Calculated properties

PBE+D3(BJ) predicts that the (11-20) surface of Al2NP (P3m1) (7.0 Å film) (remark: doubtful: it includes the strain energy of another functional's geometry) has a surface energy of 0.7 J/m2. optB88-vdW gives the (110) facet of ZrTiSi4 (F222) (4.3 Å slab) a computed band gap of 0.0 eV.